According to r²SCAN, an atomically thin sheet of Cd₂AsBr (in-plane uniaxial ε = +1.6%, ⊥ shortest lattice translation) (remark: doubtful) has a conduction band minimum below the vacuum level of 4.41 eV. According to DFT-LDA, an atomically thin sheet of gallium monotelluride (both in-plane lattice constants changed by +2%) has a conduction band minimum below the vacuum level of 4.21 eV. According to GGA-PBE, a sheet of In6TeSSe4 (+0.8% uniaxial strain in its plane, at right angles to a shortest lattice vector) (remark: doubtful) has a conduction band minimum below the vacuum level of 4.43 eV. At the GGA-PBE level, an atomically thin sheet of Sn₃Se₅S (remark: doubtful) shows a conduction band minimum below the vacuum level of 5.28 eV. According to r²SCAN, an atomically thin sheet of W₂SSe₃ (remark: doubtful) has a conduction band minimum below the vacuum level of 3.42 eV. At the DFT-LDA level, an atomically thin sheet of BiSbIBr₅ (both in-plane lattice constants changed by +2.25%) (remark: doubtful) shows a conduction band minimum below the vacuum level of 4.79 eV. At the HSE level, an atomically thin sheet of tungsten(IV) sulfide (both in-plane lattice constants changed by +1.2%) shows a conduction band minimum below the vacuum level of 3.82 eV. At the PBE+D3 level, an atomically thin sheet of Cd₂ZnCl₆ (both in-plane lattice constants changed by +1.2%) shows a conduction band minimum below the vacuum level of 4.03 eV. At the GGA-PBE level, a sheet of MoSTe (remark: doubtful) shows a conduction band minimum below the vacuum level of 3.40 eV. According to r2SCAN+rVV10, an atomically thin sheet of SnSb₂S₂Te₂ (both in-plane lattice constants changed by -1%) (remark: doubtful) has a conduction band minimum below the vacuum level of 3.97 eV. According to r²SCAN, an atomically thin sheet of GaSbTe₃ (remark: doubtful) has a conduction band minimum below the vacuum level of 4.78 eV. At the DFT-LDA level, an atomically thin sheet of ZrSn₃S₈ (+1.5% in-plane uniaxial strain perpendicular to the shortest lattice vector, other dimensions fixed) shows a conduction band minimum below the vacuum level of 6.24 eV. According to DFT-LDA, a sheet of WMoS4 has a conduction band minimum below the vacuum level of 4.19 eV. At the HSE level, an atomically thin sheet of germanium(II) selenide (both in-plane lattice constants changed by +3%) shows a conduction band minimum below the vacuum level of 3.38 eV. According to DFT-LDA, an atomically thin sheet of Pt₃S₃Te₂Se (both in-plane lattice constants changed by +1%) (remark: doubtful) has a conduction band minimum below the vacuum level of 4.15 eV. At the HSE06@PBE level, an atomically thin sheet of tungsten(IV) telluride shows a conduction band minimum below the vacuum level of 3.08 eV.